Simulation summary

[MACE-MPA-0 (machine-learned potential)] Au2In in I4/mmm (remark: without LO-TO splitting): highest phonon wavenumber at q = 0 (without LO–TO splitting) = 140 cm-1
[PBE+D3(BJ)] ReSSe in P-6m2 (remark: without LO-TO splitting): highest phonon wavenumber at q = 0 (without LO–TO splitting) = 341 cm-1